formula, space group, case, theory, remark, result
the reaction CH2OH* → CH2* + OH* on Al-terminated RuAl(100), -, -, r2SCAN+rVV10//rev-vdW-DF2, the same calculation in rev-vdW-DF2 missed its lab check, "forward barrier E_a,fwd, referenced to the adsorbed reactant 0.65 eV"
"aqueous conversion of [In(C3H11N2)(OH)(H2O)4]³⁺ (octahedral, singlet, ligand bound by 1 amine N, protonated at amine N) to [In(C3H11N2)(OH)(H2O)5]³⁺ (pentagonal bipyramidal, singlet, ligand bound by 1 amine N, protonated at amine N)", -, "balanced by liquid water; ligand, in any protonation state: 1,3-diaminopropane", PBE0-D3(BJ)/SMD//B3LYP-D4 with no outer waters, not checked against measurements, Gibbs energy change under standard-state conditions at 25 °C 32.7 kJ/mol
diamond-cubic Ge, "Fd-3m, No. 227", "Co at a substitutional site, overall spin moment 0 μB when the defect charge is +1, 1 μB when it is 0", HISS, may be a broken-symmetry spin state; one charge would lose its carrier to a band; this level is far from its measurements, "mass-weighted atomic displacement between the relaxed +1 and 0 charge states 1.03 amu^½ Å; max. atomic displacement, +1/0 0.03 Å"
wurtzite CdSe, "P63mc, No. 186", Cd-site P, r2SCAN+rVV10 with HSE06 band edges, "spin-orbit coupling matters here, and is left out; a charge may not be stable", (2+/+) charge transition level above the VBM 0.25 eV; (2+/+) charge transition level below the CBM 1.34 eV